Ni₂CuMo in I4/mmm / WC / density of states within about 0.2 eV of the Fermi level: 1.121 states/eV per atom / mean Fermi velocity: 1.955 10⁵ m/s
CuFeS in P4/nmm / HSE06 / density of states within about 0.2 eV of the Fermi level: 0.273 states/eV per atom / shear modulus (Hill average): 29.54 GPa / Young's modulus (Hill average): 74.03 GPa / elastic constant C11: 247.2 GPa / elastic constant C12: 39.04 GPa / elastic constant C13: 13.03 GPa